CoCu2(11-20) surface in P-6m2, hexagonal, 3.7 Å thin film
functional: DFT (PBEsol)
remark: doubtful
spin polarization ratio near the Fermi energy: -62.19 %

RhAl5 in I4/mcm, neutral Al vacancy (9-fold site), 48-atom cell
functional: hybrid DFT (HSE06)
average DOS within approximately ±0.4 eV of the Fermi level: 0.262 states/eV per atom

K2PdF3Br in Amm2, (010) surface, 9.9 Å film
functional: hybrid DFT (HSE06)
calculated min. direct gap: 2.863 eV

Hf3Zr2SSe9 in Cm, monoclinic, free-standing 2D crystal, 2-layer
functional: r2SCAN+D3(BJ)
calculated band gap Eg: 0.82 eV

BaCaRh2Ge2 in P4mm, tetragonal, neutral Rh-on-Ge antisite defect (site 1 of 2), 24-atom supercell, referenced to the pure elements
functional: MACE-MPA-0 (machine-learned potential)
ΔEf: 1.91 eV

Ta2NbMo8 in C2/m, monoclinic
functional: r2SCAN-L
calculated band gap Eg: 0.00 eV

CoPd6Zn in P4/mmm, neutral O interstitial, 32-atom cell
functional: r2SCAN+rVV10
remark: doubtful
net μ_spin per cell: 13.86 μB

WRh3 in P6_3/mmc, hexagonal, Ti on the W site, 1/6 substitution
functional: PET-OMat-S (machine-learned potential)
energy of substitution: -1.50 eV

In6Ga2Bi in C2/m, monoclinic
functional: OFR2
remark: doubtful
average DOS within approximately ±0.2 eV of the Fermi level: 0.434 states/eV per atom

Cu2ZnIn2Se4S in Cm, monoclinic
functional: DFT (PBEsol)
isotropic shear modulus μ (Hill approximation): 24.36 GPa
Young's modulus E in the Hill approximation: 64.98 GPa
highest phonon frequency at q = 0 for the cell used in the calculation: 302.9 cm-1
energy relative to the composition-weighted average of Cu2ZnIn2Se5 and Cu2ZnIn2S5 in their Cm forms: 2.261 meV/atom
Poisson's ratio (Voigt–Reuss–Hill average): 0.334
longitudinal wave velocity of the polycrystalline aggregate: 4.195 km/s

ilmenite-type calcium tin oxide, Ag on the Sn site, 1/6 substitution
functional: DFT (PBEsol)
net μ_spin per cell: 1 μB
largest on-site spin moment: 0.283 μB

PbGe2Br6 in C2/m, monoclinic
functional: r2SCAN+rVV10
ΔEf: -0.90 eV atom⁻¹

NbMo3S4Se4 in Cm, monoclinic, free-standing 2D crystal, 2-layer
functional: rVV10
average DOS within approximately ±0.2 eV of the Fermi level: 0.364 states/eV per atom

KYTe2 in R-3m, (10-10) surface, 12.8 Å film
functional: hybrid DFT (HSE06)
calculated band gap Eg: 0.00 eV

TiWMo2Co12 in P-6m2, hexagonal, vanadium on the Mo site, 1/6 substitution
functional: DFT (r2SCAN)
energy of substitution: -0.52 eV

Sc2Rh4ZnCd in P4/mmm, tetragonal
functional: PBEsol+DMFT
calculated band gap Eg: 0.00 eV